DFT results

According to DFT (r2SCAN), Sr4Zr3TiO12 (P-1) has a C24 of 7.2 GPa, a C25 of 1.3 GPa, a C26 of -1.8 GPa, a C34 of 7.8 GPa, a C35 of -1.0 GPa and a C36 of 4.2 GPa.
According to hybrid DFT (HSE06), RbLi2IBr2 (P21/m) has a theoretical Eg (direct) of 5.36 eV, a bandgap calculated with spin–orbit coupling (SOC) of 5.15 eV and a theoretical direct band gap with SOC of 5.15 eV.
At the r2SCAN shifted to the HSE06 gap+SOC level, H6 Ir1 K2 Rb1 (Fm-3m, no. 225) shows a direct absorption onset at α = 10 μm⁻¹ of 5.80 eV, an α_direct at λ = 589 nm of 0.00 per μm and a η_max of an ideal 0.5 μm thick solar cell (direct transitions only) of 0.0 %.
According to DFT (r2SCAN), Ca2 Ir1 N2 (I4/mmm, no. 139) has a magnitude of the N quadrupole coupling constant of 2.84 MHz and a highest-frequency N NQR line of 2.13 MHz.
At the DFT (r2SCAN) level, Hf1 Mg2 Rh4 Zr1 (P4/mmm, no. 123) shows an optical absorption per unit volume of a small spherical particle in water between 400 and 700 nm of 19 μm²/μm³ and an optical absorption per unit volume of a small spherical particle in water between 700 and 1350 nm of 4.7 μm²/μm³.
According to r2SCAN+U, Cr5O2(PO4)2 (P-1) has an energy above the convex hull of 103 meV atom⁻¹ and a mass density of 3.85 g/cm3.
At the DFT (r2SCAN) level, ScCo2RhC (P4/mmm) (remark: With all its spins parallel, the crystal lies 39 meV per spin above this order in r2SCAN, which is far more than in the model. So its spins don't follow the model, and none of these values can be relied on) shows a ⟨μ_spin(Co)⟩ including induced moments of 1.08 μ_B.
At the DFT (r2SCAN) level, La1 Na1 O12 Sr2 Ti4 (P-42m, no. 111) shows a number of 5d electrons per lanthanum atom in filled states of 1.1, an occupied La 5d band centre relative to the VBM of -3.00 eV, a number of 4f electrons per lanthanum atom in filled states of 0.2, an occupied La 4f band centre relative to the VBM of -1.91 eV, a number of 3d electrons per titanium atom in filled states of 2.0 and an occupied Ti 3d band centre relative to the VBM of -3.40 eV.